Simulation summary

Compound  Space group  System  Functional  Average bond length change upon relaxation from the ideal cut [%]  Maximum transverse internuclear separation d_max in the wire [Å]
Al3Sc  Pm-3m  free-standing 2.15 nm diameter [111] nanowire, 151 atoms per repeat, as Al113Sc38  DFT-r2SCAN  -0.2  20.7
Cu2Al3  P-3m1, #164  isolated [0001] nanowire with a diameter of 1.22 nm, made, 40 atoms per unit cell, composition Al24Cu16  DFT-r2SCAN  -0.7  11.4
W2N  I4_1/amd, #141  isolated [100] nanowire with a diameter of 0.93 nm, made, 24 atoms per unit cell, composition W16N8  DFT-r2SCAN  0.5  8.7